DFT results

r2SCAN+U gives LaCrSeO₆ in P3̄1c, no. 163 (at 300 K) a third-order force as a percentage of the second-order force for classical thermal displacements of 12, a percent 4-phonon contribution to τ⁻¹ of heat-carrying phonons of 5 and a percentage contribution of tunneling to thermal conductivity of 6.